dried amorphous SiO$_2$ substrate with exposed, strained silicon sites and 1.4 × 10¹⁴ free OH groups per cm², F atom (in C4F6; bonded to C; F-C 1.36 Å; one of 4 alike) of reacted hexafluorobutadiene (inserted into a surface Si-O bond), coverage 0.69 per nm² / HSE06 ΔSCF on r2SCAN+rVV10 geometries (remark: not checked against measurements; one small patch, and a learned potential made the glass; the surface is metastable, as it has a lower form; other products may be lower) / core-level F 1s binding-energy shift (relative to F bonded to C in gaseous C4F6, 1.31 Å from its heavy neighbour) -1.66 eV
clean α-Al$_2$O$_3$(0001) surface, F atom (in C2F3O2; bonded to C; one of 2 alike) of reacted CF3COOH (split into C2F3O2 (on Al) and H (on O)), coverage 0.73 per nm² / HSE06 ΔSCF on r2SCAN+rVV10 geometries (remark: not checked against measurements; other products may be lower) / core-level F 1s binding-energy shift (relative to F bonded to C in gaseous CF3COOH) -0.58 eV
hydroxylated m-HfO$_2$($\bar{1}$11) with terminal and bridging OH coverages of 2.3 and 2.3 nm⁻², F atom (bonded to Hf of the surface; accepting an H bond from O) of reacted XeF2 (split into Xe (on Hf) and 2 × F (on Hf)), coverage 0.76 per nm² / HSE06 ΔSCF on r2SCAN+rVV10 geometries (remark: not checked against measurements; other products may be lower) / core-level F 1s binding-energy shift (relative to F bonded to Xe in gaseous XeF2) -1.57 eV
Mo(110), with half a layer of O in threefold hollows (2×1), F atom (bonded to C; one of 6 alike) of intact adsorbed hexafluoroacetylacetone (enol), coverage 0.89 per nm² / r2SCAN ΔSCF on r2SCAN+rVV10 geometries (remark: not checked against measurements; at best metastable, as a reacted form is lower) / core-level F 1s binding-energy shift (relative to F bonded to C in gaseous Hhfac, 1.32 Å from its heavy neighbour, after adding the adsorbate-free surface's work function) -1.85 eV / initial-state part of the F 1s shift (relative to F bonded to C in gaseous Hhfac, 1.32 Å from its heavy neighbour, after adding the adsorbate-free surface's work function) 0.01 eV / final-state (screening) part of the F 1s shift (relative to F bonded to C in gaseous Hhfac, 1.32 Å from its heavy neighbour, after adding the adsorbate-free surface's work function) -1.86 eV